According to r2SCAN+rVV10 with HSE06 band edges, Ti(0001) on BaF₂(110) has an electron injection barrier of 1.60 eV.
At the r2SCAN with HSE06 band edges level, Os on InAs(001) (remark: this method failed a lab check: a barrier's change between two contacts on one III–V crystal; this method failed a lab check: a barrier's change between two nitrides or other such compounds on Si or Ge) shows an electron injection barrier of -0.304 eV and a hole injection barrier of 0.553 eV.